First-principles data

Task: estimate the DFT (PBEsol) result for Al$_3$Co$_2$Ti$_3$ (#189) (remark: without LO-TO splitting).
Answer: top zone-centre optical mode 373 cm^-1

Task: estimate the PET-OMat-S (machine-learned potential) result for PtRh$_4$Ti$_5$ (#123) (remark: without LO-TO splitting).
Answer: top zone-centre optical mode 275 cm^-1